Calculated properties

crystal & case & method & remark & initial-state O 1s core-level binding energy shift relative to the O average in the defect-free film [eV] & O 1s binding energy shift in the initial-state approximation, relative to the same atom without the defect [eV] \\
\hline
reduced-density amorphous InGaZnO₄ (ρ = 5.53 g cm⁻³) & O atom (bonded to 3 In and 1 Zn; to 3 In without the defect; 3.90 Å from the defect) at interstitial H (charge +1; as a hydroxyl; nearest metals Zn at 2.4 Å, Zn at 2.5 Å, Zn at 2.7 Å, In at 3.1 Å and Ga at 3.4 Å) & DFT (r2SCAN) & not checked against measurements; a learned potential made the glass; includes a lasting rearrangement of the glass; without the cell's charged background, about 0.2 eV higher per unit of positive charge; with the core hole its sign may differ & 0.23 & 0.81 \\